Calculations on brittle cleavage along a (111) sheet of As solutes occupying Cu lattice sites in copper (Fm-3m) (4.52 As atoms/nm² (1 per 4 primitive in-plane cells), charge-neutral supercell, cleavage plane between atomic layers 2.06 Å apart, As in the crystal prior to cleavage) with r2SCAN yield a partial charge on arsenic from Bader analysis of -0.32 e, a shortest As-Cu interatomic distance of 2.527 angstrom and a dilation normal to the plane of the sheet of 0.13 angstrom. With r2SCAN, we obtain for the P–P complex (P(Si)–P(Si)) in β-trisilicon tetranitride (P6_3/m) (charge -2, C1 symmetry, local vibrational mode: the highest of 4 found about its light atoms, mainly a stretch of N-P) (remark: further local modes may be missing) a change in harmonic vibrational frequency upon ¹⁵N labeling of one ¹⁴N located 1.53 Å from the P of the defect of -32.4 cm^-1. With HSE06 on r2SCAN+rVV10 geometries, we obtain for a free-standing (101) film of 8 cation layers cut from polar orthorhombic (Pca21) Hf0.5Zr0.5O2 (polar axis c, Hf and Zr in alternate planes, at +3% biaxial strain, bare) (remark: not checked against measurements; includes the effect of the field from its faces' net charge; it may have no barrier to the lower form; only metastable) a surface excess energy per unit area, averaged over both sides and referenced to the equally strained crystal of 1.585 J/m² and a ΔE vs. unstrained bulk m-phase (P21/c) of 610.2 meV per cation. Calculations on intact adsorbed hexafluoroacetylacetone (enol) on clean C54-TiSi2(001) (coverage 0.64 × 10¹⁴ cm⁻²) with r2SCAN on r2SCAN+rVV10 geometries (remark: the thin slab distorts; the surface is metastable, as it has a lower form) yield an electron work function (EWF) with adsorbate of 3.91 eV. Calculations on one Kr atom in hydrogenated amorphous silicon carbonitride (SiCN:H) with 39% H (modelled as Si36N22C28H54) (at one cell's bottleneck, centred 1.69 Å from the nearest atom of the undisturbed glass, closest contact Kr to H 2.72 Å) with rev-vdW-DF2 on r2SCAN+rVV10 geometries (remark: not checked against measurements; the glass is a bond-switching model) yield an activation energy of permeability (peak of the lowest-barrier path across the glass, gas-phase reference) of 0.33 eV and an overall diffusion barrier along the optimal minimum-energy path (MEP) through the glass, referenced to the lowest-energy site of 0.63 eV. Calculations on gaseous SiF3Br (name: bromotrifluorosilane) with r2SCAN-D4//ωB97X-D3(BJ) (remark: this method's mean absolute error is over its lab check's limit) yield a vertical IP of 11.99 eV. Calculations on fluorinated MgO(111), with 13.1 bridging F per nm², after replacing 6.6 O per nm² by 2 F each (0.92 nm² cell) with HSE06//r2SCAN+rVV10 (remark: a rebuilt layer, which a real surface needn't reach) yield a vacuum level shift relative to the unmodified surface, referenced to the electrostatic potential deep in the slab of 0.50 eV. Calculations on C on the O site (C(O)) in bixbyite diindium trioxide (charge state +4, C relaxed off-center, resembling an interstitial–vacancy pair) with r2SCAN (remark: rough, as an atom is too loosely held to be harmonic) yield a C–In stretching force constant for the 5th nearest In among the neighbors of C and of its initial site of 0.2 eV/Å². With harmonic transition-state theory on rev-vdW-DF2, we obtain for the reaction dmbd* → CH3C(CH2)C(CH2)CH2* + H* on Ru/Si-terminated CsCl-type RuSi(110) (dmbd: 2,3-dimethylbutadiene) (remark: this method missed its lab check on barriers) a log10 of the forward rate coefficient in s⁻¹ at 200 °C of 5.4, a log10 of the forward rate coefficient in s⁻¹ at 300 °C of 6.7, a log10 of the forward rate coefficient in s⁻¹ at 400 °C of 7.7, a log10 of the reverse reaction rate per site in s⁻¹ at unit coverages and 300 °C of 10.9 and a base-10 logarithm of the reactive sticking coefficient at 300 °C of -0.1. With HSE06, we obtain for Gd-doped tetragonal (P42/nmc) Hf0.25Zr0.75O2 with Gd on 12.5% of cation sites and compensating vacancies on 3.12% of O sites (zero external stress, random alloy modelled by one Zr21Hf7Gd4O62 SQS) (remark: not checked against measurements; the tetragonal cell is distorted, and is tetragonal only on average) a one third of the trace of the optical dielectric tensor of 4.55. With HSE06//r2SCAN+rVV10, we obtain for the reaction O(surface) + Br2(g) → 2 Br(surface) + 1/2 O2(g) on bromine-modified α-Al2O3(0001) (5.1 O/nm² of the bare surface replaced, each by 2 Br) (1.37 nm² surface cell) (remark: not checked against measurements; a rebuilt layer, which a real surface needn't reach) an avg. reaction energy, zero to current coverage of 0.95 eV. Calculations on the reaction Ru(cyclo[CCHCHCHCH])(Cp)* → Ru(Cp)* + cyclo[CCHCHCHCH]* on Ru(0001) with RPBE//rev-vdW-DF2 (remark: this method puts whole depositions too far uphill) yield a reaction energy for separately adsorbed reactants and products of 0.30 eV.